{"formula": "exchange reaction SiF4(g) + SiH2Cl2(g) → SiClF3(g) + SiH2ClF(g)", "xc": "ωB97M-V//ωB97X-D3(BJ)", "remark": "not checked against measurements", "Δ‡H at 298 K (singlet PES, referenced to separated reactants) [kJ mol⁻¹]": 146.8}
{"formula": "α-cristobalite SiO2(101) with 4.9 Q³ silanols/nm²", "case": "O atom (in C13H17HfO4; bonded to C and Hf; accepting an H bond from O) of the adsorbed product of the step O-Hf(MeCp)2(OMe)* + O3 → O-Hf(MeCp)(OMe)(MeCpO3)* (earlier: Hf(MeCp)2Me(OMe) binds at O-H and loses Me as CH4), coverage 0.61 per nm²", "xc": "r2SCAN+rVV10", "remark": "the product may have lower forms", "d(O–C) [Å]": 1.43, "d(O–Hf) [Å]": 2.00, "H···A hydrogen-bond length (accepted from O) [Å]": 1.69, "Δz above the uppermost heavy atom of the adsorbate-free surface [Å]": 1.7}
{"formula": "cyclo-C(CH2CH3)CH2CH2CH2CH/CoAl(110) (Al/Co termination)", "xc": "detailed balance with unit sticking on rev-vdW-DF2", "remark": "this method missed its lab check on binding energies", "log10 of the desorption rate constant in s⁻¹ at 200 °C": 6.5, "log10 of the desorption rate constant in s⁻¹ at 300 °C": 8.5, "log10 of the desorption rate constant in s⁻¹ at 400 °C": 9.9}
{"formula": "(2×1)-reconstructed Si0.5Ge0.5(100) with each dimer atom capped by a single H", "case": "C atom (in C5H3F6O2; bonded to H, O and 2 C) of reacted hexafluoroacetylacetone (enol) (turned into C5H3F6O2 (with H from the slab, on Si)), coverage 0.82 per nm²", "xc": "r2SCAN on r2SCAN+rVV10 geometries", "remark": "one random arrangement of the alloy; other products may be lower", "net Bader charge of the carbon atom in the ground state [e]": 0.52, "net Bader charge of the core-ionized carbon atom, core-hole charge included [e]": -0.53, "screening electrons gained by the adsorbate with the core hole (Bader count, which overstates charge transfer)": 0.17}
{"formula": "adsorbed CCN on the Ni-terminated (100) surface of δ-Ni2Si (axis convention b < a < c)", "xc": "rev-vdW-DF2", "remark": "this method missed its lab check", "formation energy relative to CH4(g), NH3(g) and H2(g) [eV]": 4.65}
{"formula": "diamond cubic elemental silicon", "case": "substitutional nickel atom (Ni_Si), charge +1, spin 1/2, about C3v symmetry, nucleus: Si with 4 Si at 2.35 to 2.36 Å, 5.87 Å from the atom with the most spin, mean of 3 alike", "xc": "HSE", "remark": "sensitive to the k-mesh; the isotropic part lacks core polarization", "isotropic hyperfine interaction with the ²⁹Si nucleus [MHz]": -14.0, "anisotropic ²⁹Si hyperfine constant b (A∥ = a + 2b) [MHz]": -4.13}
{"formula": "amorphous In-Ga-Zn-O (In:Ga:Zn = 2:3:1)", "case": "O atom (neighbours Ga at 1.94 Å (which has 5 O), Ga at 1.95 Å (5 O), Ga at 2.15 Å (5 O), In at 2.18 Å (5 O); 2.49 Å from the defect) at an O vacancy (charge 0; the missing O was bonded to 1 In and 2 Ga; nearest metals Ga at 1.5 Å, Ga at 1.5 Å, In at 2.3 Å, Ga at 2.7 Å and Ga at 3.5 Å)", "xc": "r²SCAN", "remark": "not checked against measurements; a learned potential made the glass; with the core hole its sign may differ", "ΔE_B(O 1s, initial state) with respect to the pristine-film O average [eV]": 0.26, "O 1s binding energy shift in the initial-state approximation, relative to the same atom without the defect [eV]": -0.37}
{"formula": "rutile tin(IV) oxide", "case": "vacancy–antimony defect pair (V_O–Sb_Sn), charge +1, atom: O with 2 Sn at 2.04 to 2.07 Å and 1 Sb at 2.13 Å, 2.1 Å from the defect", "xc": "PBEsol ΔSCF on r2SCAN geometries", "remark": "such values missed their lab check", "ΔE_B(O 1s) relative to the perfect crystal [eV]": 0.23}
{"formula": "aqueous cleavage of the Ga-N bond of [Ga(OH)3-NH2]⁻ (a cluster model of GaN in an alkali) by HF with H3O⁺", "case": "3 further explicit waters, etchant at 1 mol/L, its parts already together, a path on which the metal first binds the new group", "xc": "ωB97M-V/SMD//B3LYP-D4", "remark": "this method missed its lab check; the metal has fewer neighbors than in many solids, so may react far more easily than its film; the metal may hold too few waters; ωB97M-V's barriers on metals are below measured ones", "gas-phase electronic contribution to ΔG‡ at 25 °C [kJ mol⁻¹]": 11.2, "implicit-solvent correction to the activation free energy at 25 °C [kJ mol⁻¹]": 33.0, "contribution of the zero-point energy change to the free energy of activation at 25 °C [kJ mol⁻¹]": -8.1, "ΔH_therm contribution to ΔG‡(25 °C) [kJ mol⁻¹]": 0.2, "entropic contribution (−TΔS‡) to the Gibbs free energy of activation at 25 °C [kJ mol⁻¹]": -1.2}
{"formula": "hydroxylated (-111)-oriented monoclinic ZrO2 surface with 4.5 × 10¹⁴ bridging OH/cm²", "case": "band of the skeletal bend at Zr bonded to Cl and six O (mixed with the Hf-O stretch of O bonded to Hf and two Zr; bend of OH bonded to Hf and Zr; one mode per cell) at the reacting site after the step O-H* + HfCl4 → O-HfCl3* + HCl, 1.3 nm² cell", "xc": "r2SCAN+rVV10", "remark": "the product may have lower forms", "participation of the named motion in the band [%]": 30}
{"formula": "(0001) surface of wurtzite CoO bearing 5.7 bridging OH groups per square nanometre, representing cobalt native oxide", "case": "tetrakis(dimethylamido)hafnium adsorbed on a full inhibitor layer of butanethiol (bound by BuSH + OH* → C4H9S* + H2O; 5.7 per nm²), 1.40 nm² cell, gas at 10 Pa", "xc": "transition-state theory on HSE06-D3(BJ)//r2SCAN+rVV10", "remark": "not checked against measurements; with estimated vibrations", "log₁₀ of the equilibrium fractional surface coverage of the undissociated molecule at 250 °C, reactions excluded": -11.0}
{"formula": "a-HfO2/a-InGa3Zn2O8 interface with a nearby oxygen vacancy", "case": "5.5 Å into the amorphous HfO2 from interface 2, at a site bonded to 4 Hf", "xc": "HSE", "remark": "one site in one model; one charge is only metastable; a nearby site is lower; a lower state of another sort isn't counted; a lower structure may be missing; this method missed its lab check; includes rebonding", "vertical charge transition level above the VBM of amorphous InGa3Zn2O8 (charge +1 → +2) [eV]": 1.84, "relaxation energy after the vertical transition from charge +1 to +2 [eV]": 1.26, "ΔQ between the relaxed geometries of charge states +2 and +1 [amu^½ Å]": 15.5}
{"formula": "missing O atom with H added, near the boundary of amorphous SiO2 on amorphous InGaZnO4", "case": "2.2 Å into the amorphous InGaZnO4 from interface 1", "xc": "HSE", "remark": "one site in one model; the passivant doesn't stay bonded at the defect", "total spin magnetic moment (q = +1) [μB]": 0.00, "d(H–O), shortest bond of the H atom, q = +1 [Å]": 0.972, "Q(H) from IAO analysis, charge state +1 [e]": 0.37}
{"formula": "the gas-phase reaction CuCp(N2) → CuCp + N2", "xc": "a collision-limit estimate on ωB97M-V//PBE0-D3(BJ)", "remark": "not checked against measurements; unsure, as CCSD(T) disagrees", "log10 k_∞ (s⁻¹), upper bound, 200 °C": 7.4, "log10 k_∞ (s⁻¹), upper bound, 300 °C": 9.2, "log10 k_∞ (s⁻¹), upper bound, 400 °C": 10.4}
{"formula": "a free-standing (011) film of 8 cation layers cut from polar orthorhombic (Pca21) HfO2", "case": "polar axis c, with 2 × (OH⁻ added on the positive face and H⁺ added on the negative face) per 37 Å² cell", "xc": "one-shot HSE06 on r2SCAN+rVV10 orbitals and geometries", "remark": "not checked against measurements", "energy of the parent bulk crystal relative to the bulk monoclinic (P21/c) phase [meV per cation]": 71.9}
{"formula": "gaseous PtS⁺", "case": "quartet, cation of: platinum monosulfide", "xc": "ωB97X-D3(BJ)", "Pt–S separation [Å]": 2.079}